Simulation summary

## Mg2ScPd9 (R-3m), at 16 GPa
r2SCAN results
length of lattice vector a: 5.016 Å
unit-cell edge length c: 25.61 Å
crystal density: 9.386 g/cm^3
average nearest-neighbor distance: 2.615 Å
minimum first-shell coordination distance d_min of Sc: 2.896 Å
longest Sc–X distance (X = first-shell neighbor): 2.896 Å